Calculated properties

Compound, System, Functional, Remark, ¹⁷O quadrupolar coupling constant C_Q [MHz], Asymmetry ηQ of the quadrupole coupling tensor
InGaZnO4 in the amorphous state, "O atom (bonded to 1 In, 1 Ga and 2 Zn at 1.88 to 2.44 Å), melt-quench model no. 7, without defects", DFT-r2SCAN, "such values missed their lab check; a learned potential made the glass; the sign means little, as η is near 1", -2.13, 0.97